Computed values

formula  system  method  remark  result
C on Se's site beside a vacancy of Se across the layer in free-standing monolayer 2H-WSe2  -  dielectric-dependent range-separated hybrid r2SCAN  such values missed their lab check  trap level E$_{t}$ − E$_{v}$ (1-/0) 1.90 eV; trap depth E$_{c}$ − E$_{t}$ (1-/0) 0.68 eV; position of the 0/-1 defect transition level relative to E$_{vac}$ -3.87 eV
a free-standing (10-10) film of 6 cation layers cut from wurtzite (P63mc) GaN  2×1 cell, with 2 H2O taken up on each face per 33 Å² cell  r2SCAN+rVV10  not checked against measurements  out-of-plane distance between metal-ion layers 1 and 2, numbered from each free surface and averaged over the two 2.763 angstrom; out-of-plane distance between metal-ion layers 2 and 3, numbered from each free surface and averaged over the two 2.756 angstrom; out-of-plane distance between metal-ion layers 3 and 4, numbered from each free surface and averaged over the two 2.756 angstrom